Calculated properties

When Sc2Sn [Pnma, no. 62] is calculated with r²SCAN, the nearest neighbours (Sc–Sn) is 2.97 Å.